{"compound": "amorphous indium gallium oxide with an atomic In:Ga ratio of 1:5", "system": "O atom (bonded to 2 In and 2 Ga at 1.91 to 2.36 Å), melt-quench model no. 4, without defects", "method": "r2SCAN with semicore states", "remark": "such values missed their lab check; a learned potential made the glass; the sign means little, as η is near 1", "¹⁷O quadrupolar coupling constant C_Q [MHz]": -1.62}
{"compound": "amorphous gallium zinc oxide with an atomic Ga:Zn ratio of 1:1", "system": "O atom (bonded to 2 Ga and 1 Zn; 3.32 Å from the defect) at an O vacancy (charge +2; the missing O was bonded to 2 Ga and 1 Zn; nearest metals Zn at 2.5 Å, Ga at 2.9 Å, Ga at 2.9 Å, Zn at 2.9 Å and Ga at 3.1 Å)", "method": "LAK on r2SCAN geometries", "remark": "such values missed their lab check; a learned potential made the glass; includes a lasting rearrangement of the glass", "¹⁷O quadrupolar coupling constant C_Q [MHz]": 4.10}
{"compound": "amorphous InGaZnO4 (cooled at 3 K/ps)", "system": "O atom (bonded to 1 In and 2 Ga; 2.58 Å from the defect) at an O vacancy with one H 2.3 Å away (charge -1; as H on metal; the missing O was bonded to 2 In and 1 Ga; the metals nearest to the vacant site are Ga at 1.4 Å, In at 1.8 Å, In at 2.2 Å, Ga at 3.3 Å and Zn at 3.5 Å)", "method": "LAK on r2SCAN geometries", "remark": "such values missed their lab check; a learned potential made the glass; metals trap two of the electrons, and in HSE06 such forms are almost never as stable as charge +1", "¹⁷O quadrupolar coupling constant C_Q [MHz]": 6.03}
{"compound": "amorphous indium zinc oxide with an atomic In:Zn ratio of 5:1", "system": "O atom (bonded to 3 In and 1 Zn; 3.46 Å from the defect) at an O vacancy holding one H (charge +1; as H on metal; the missing O was bonded to 4 In; nearest metals In at 2.0 Å, In at 2.3 Å, In at 2.5 Å, In at 2.9 Å and Zn at 3.4 Å)", "method": "LAK on r2SCAN geometries", "remark": "such values missed their lab check; a learned potential made the glass", "¹⁷O quadrupolar coupling constant C_Q [MHz]": 2.52}
{"compound": "amorphous gallium zinc oxide with an atomic Ga:Zn ratio of 1:2", "system": "O atom (bonded to 1 Ga and 3 Zn; 2.78 Å from the defect) at an O vacancy with one H 3.8 Å away (charge -1; as H on metal; the missing O was bonded to 2 Ga and 1 Zn; the metals nearest to the vacant site are Zn at 1.7 Å, Ga at 1.8 Å, Zn at 2.1 Å, Zn at 2.4 Å and Zn at 2.8 Å)", "method": "DFT (r2SCAN)", "remark": "such values missed their lab check; a learned potential made the glass; metals trap two of the electrons, and in HSE06 such forms are almost never as stable as charge +1", "¹⁷O quadrupolar coupling constant C_Q [MHz]": -1.72, "η (EFG)": 0.43}
{"compound": "amorphous indium zinc oxide with an atomic In:Zn ratio of 1:5", "system": "O atom (bonded to 1 In and 2 Zn; 3.74 Å from the defect) at interstitial H (charge +1; as a hydroxyl; nearest metals Zn at 2.4 Å, Zn at 2.5 Å, Zn at 2.5 Å, Zn at 2.6 Å and In at 2.7 Å)", "method": "HSE06 on r2SCAN geometries", "remark": "such values missed their lab check; a learned potential made the glass", "¹⁷O quadrupolar coupling constant C_Q [MHz]": 5.42}
{"compound": "amorphous gallium zinc oxide with an atomic Ga:Zn ratio of 1:5", "system": "O atom (bonded to 4 Zn; 2.92 Å from the defect) (the lower in coupling of 2 such) at an O vacancy holding one H (charge +1; as H on metal; the missing O was bonded to 5 Zn; nearest metals Zn at 1.9 Å, Zn at 2.3 Å, Zn at 2.3 Å, Zn at 2.4 Å and Zn at 2.7 Å)", "method": "HSE06 on r2SCAN geometries", "remark": "such values missed their lab check; a learned potential made the glass", "¹⁷O quadrupolar coupling constant C_Q [MHz]": -4.32}
{"compound": "amorphous In-Ga-Zn-O (In:Ga:Zn = 3:1:1)", "system": "O atom (bonded to 3 In; 2.83 Å from the defect) at an O vacancy (charge 0; the missing O was bonded to 2 In and 1 Ga; nearest metals In at 1.4 Å, Ga at 1.8 Å, In at 2.9 Å, In at 3.3 Å and Zn at 3.5 Å)", "method": "LAK on r2SCAN geometries", "remark": "such values missed their lab check; a learned potential made the glass; includes a lasting rearrangement of the glass", "¹⁷O quadrupolar coupling constant C_Q [MHz]": 3.05}
{"compound": "amorphous In-Ga-Zn-O (In:Ga:Zn = 5:1:6)", "system": "O atom (bonded to 2 In and 1 Zn; to 2 In and 2 Zn without the defect; 2.82 Å from the defect) at an O vacancy (charge +2; the missing O was bonded to 1 In and 2 Zn; nearest metals In at 2.2 Å, Zn at 2.7 Å, Zn at 2.8 Å, Zn at 2.8 Å and Zn at 3.0 Å)", "method": "LAK on r2SCAN geometries", "remark": "such values missed their lab check; a learned potential made the glass; includes a lasting rearrangement of the glass; the sign means little, as η is near 1", "¹⁷O quadrupolar coupling constant C_Q [MHz]": -4.07}
{"compound": "amorphous In-Zn oxide (In:Zn = 1:1)", "system": "O atom (bonded to 4 Zn; 2.55 Å from the defect) at an O vacancy with one H 2.3 Å away (charge -1; as H on metal; the missing O was bonded to 1 In and 3 Zn; the metals nearest to the vacant site are In at 1.5 Å, Zn at 1.7 Å, Zn at 1.9 Å, Zn at 2.4 Å and Zn at 3.4 Å)", "method": "DFT (r2SCAN)", "remark": "such values missed their lab check; a learned potential made the glass; it may ionize in a larger cell; metals trap two of the electrons, and in HSE06 such forms are almost never as stable as charge +1", "¹⁷O quadrupolar coupling constant C_Q [MHz]": -1.90, "η (EFG)": 0.50}
{"compound": "amorphous In-Ga-Zn-O (In:Ga:Zn = 2:1:3)", "system": "O atom (bonded to 1 In and 2 Ga; 3.97 Å from the defect) at interstitial H (charge -1; as a hydroxyl; nearest metals Zn at 2.3 Å, Zn at 2.3 Å, Zn at 2.5 Å, Zn at 2.6 Å and Zn at 2.8 Å)", "method": "HSE06 on r2SCAN geometries", "remark": "such values missed their lab check; a learned potential made the glass; metals trap two of the electrons, and in HSE06 such forms are almost never as stable as charge +1; includes a lasting rearrangement of the glass", "¹⁷O quadrupolar coupling constant C_Q [MHz]": 4.51}
{"compound": "amorphous In-Zn oxide (In:Zn = 2:1)", "system": "O atom (bonded to 4 In; 3.46 Å from the defect) (the lower in coupling of 2 such) at an O vacancy (charge 0; the missing O was bonded to 2 In and 1 Zn; nearest metals In at 1.5 Å, In at 1.9 Å, Zn at 2.1 Å, Zn at 3.6 Å and In at 3.6 Å)", "method": "HSE06 on r2SCAN geometries", "remark": "such values missed their lab check; a learned potential made the glass; includes a lasting rearrangement of the glass", "¹⁷O quadrupolar coupling constant C_Q [MHz]": -2.88}
{"compound": "amorphous In-Ga-Zn-O (In:Ga:Zn = 3:2:1)", "system": "O atom (bonded to 2 In, 1 Ga and 1 Zn; 2.58 Å from the defect) at an O vacancy holding one H (charge +1; as H on metal; the missing O was bonded to 1 In, 2 Ga and 1 Zn; nearest metals Ga at 1.9 Å, In at 2.4 Å, Zn at 2.5 Å, Ga at 2.6 Å and Ga at 3.5 Å)", "method": "HSE06 on r2SCAN geometries", "remark": "such values missed their lab check; a learned potential made the glass", "¹⁷O quadrupolar coupling constant C_Q [MHz]": 1.90}
{"compound": "amorphous gallium zinc oxide with an atomic Ga:Zn ratio of 5:1", "system": "O atom (bonded to 2 Ga and 1 Zn; 3.23 Å from the defect) at an O vacancy holding two H (charge +2; as one H on metal and a hydroxyl; the missing O was bonded to 3 Ga; nearest metals Ga at 1.8 Å, Ga at 2.0 Å, Ga at 2.2 Å, Ga at 3.1 Å and Zn at 3.6 Å)", "method": "LAK on r2SCAN geometries", "remark": "such values missed their lab check; a learned potential made the glass", "¹⁷O quadrupolar coupling constant C_Q [MHz]": 3.94}
{"compound": "amorphous In-Ga-Zn-O (In:Ga:Zn = 1:4:1)", "system": "O atom (bonded to 2 Ga and 1 Zn at 1.88 to 1.90 Å), melt-quench model no. 5, without defects", "method": "LAK on r2SCAN geometries", "remark": "such values missed their lab check; a learned potential made the glass", "¹⁷O quadrupolar coupling constant C_Q [MHz]": 3.53}
{"compound": "amorphous indium gallium oxide with an atomic In:Ga ratio of 3:1", "system": "O atom (bonded to 3 In; 3.60 Å from the defect) at interstitial H (charge +1; as a hydroxyl; nearest metals Ga at 2.4 Å, In at 2.6 Å, In at 2.7 Å, In at 2.8 Å and In at 3.1 Å)", "method": "LAK on r2SCAN geometries", "remark": "such values missed their lab check; a learned potential made the glass; the sign means little, as η is near 1", "¹⁷O quadrupolar coupling constant C_Q [MHz]": -4.39}
{"compound": "amorphous In-Ga-Zn-O (In:Ga:Zn = 1:1:2)", "system": "O atom (bonded to 2 In and 2 Zn; 3.09 Å from the defect) at an O vacancy holding one H (charge -1; as H on metal; the missing O was bonded to 1 In and 3 Zn; nearest metals Zn at 1.7 Å, In at 1.8 Å, Zn at 2.2 Å, Zn at 2.5 Å and Zn at 3.5 Å)", "method": "HSE06 on r2SCAN geometries", "remark": "such values missed their lab check; a learned potential made the glass; it may ionize in a larger cell; metals trap two of the electrons, and in HSE06 such forms are almost never as stable as charge +1", "¹⁷O quadrupolar coupling constant C_Q [MHz]": -2.93}
{"compound": "amorphous In-Ga-Zn oxide (In:Ga:Zn = 1:3:2)", "system": "O atom (bonded to 1 Ga and 2 Zn; 2.84 Å from the defect) at interstitial H (charge -1; as H on metal; nearest metals Zn at 1.8 Å, In at 2.0 Å, Zn at 2.0 Å, Ga at 3.1 Å and Zn at 3.6 Å)", "method": "HSE06 on r2SCAN geometries", "remark": "such values missed their lab check; a learned potential made the glass; usually not the lowest form at this charge; includes a lasting rearrangement of the glass", "¹⁷O quadrupolar coupling constant C_Q [MHz]": 4.91}
{"compound": "amorphous gallium zinc oxide with an atomic Ga:Zn ratio of 2:1", "system": "O atom (bonded to 3 Ga at 1.84 to 1.95 Å) (the lower in coupling of 2 such), melt-quench model no. 4, without defects", "method": "LAK on r2SCAN geometries", "remark": "such values missed their lab check; a learned potential made the glass", "¹⁷O quadrupolar coupling constant C_Q [MHz]": 5.22}
{"compound": "amorphous indium gallium oxide with an atomic In:Ga ratio of 1:2", "system": "O atom (bonded to 1 In and 2 Ga; 3.89 Å from the defect) at interstitial H (charge -1; as a hydroxyl; nearest metals Ga at 2.5 Å, In at 2.7 Å, Ga at 3.1 Å, In at 3.2 Å and Ga at 3.2 Å)", "method": "DFT (r2SCAN)", "remark": "such values missed their lab check; a learned potential made the glass; the structure isn't a minimum in HSE06; metals trap two of the electrons, and in HSE06 such forms are almost never as stable as charge +1; includes a lasting rearrangement of the glass", "¹⁷O quadrupolar coupling constant C_Q [MHz]": 3.01, "η (EFG)": 0.68}
{"compound": "amorphous In-Ga-Zn oxide (In:Ga:Zn = 2:3:1)", "system": "O atom (bonded to 2 In and 1 Ga; 2.70 Å from the defect) at an O vacancy with one H 5.5 Å away (charge +1; as H on metal; the missing O was bonded to 1 In and 2 Ga; the metals nearest to the vacant site are Ga at 1.8 Å, Ga at 2.1 Å, In at 2.3 Å, Ga at 2.8 Å and Ga at 3.3 Å)", "method": "HSE06 on r2SCAN geometries", "remark": "such values missed their lab check; a learned potential made the glass", "¹⁷O quadrupolar coupling constant C_Q [MHz]": 4.48}
{"compound": "amorphous In-Ga-Zn oxide (In:Ga:Zn = 2:1:1)", "system": "O atom (bonded to 3 In and 1 Ga; 3.13 Å from the defect) at an O vacancy holding one H (charge +1; as H on metal; the missing O was bonded to 3 In; nearest metals In at 1.9 Å, In at 2.1 Å, In at 2.3 Å, In at 3.1 Å and Ga at 3.3 Å)", "method": "DFT (r2SCAN)", "remark": "such values missed their lab check; a learned potential made the glass", "¹⁷O quadrupolar coupling constant C_Q [MHz]": -2.30, "η (EFG)": 0.81}
{"compound": "amorphous indium gallium oxide with an atomic In:Ga ratio of 1:1", "system": "O atom (bonded to 1 In and 3 Ga at 1.91 to 2.45 Å), melt-quench model no. 7, without defects", "method": "r2SCAN with semicore states", "remark": "such values missed their lab check; a learned potential made the glass", "¹⁷O quadrupolar coupling constant C_Q [MHz]": -3.47}
{"compound": "amorphous In-Ga-Zn-O (In:Ga:Zn = 1:2:1)", "system": "O atom (bonded to 2 In and 1 Ga at 1.83 to 2.16 Å), melt-quench model no. 7, without defects", "method": "r2SCAN with semicore states", "remark": "such values missed their lab check; a learned potential made the glass", "¹⁷O quadrupolar coupling constant C_Q [MHz]": 5.55}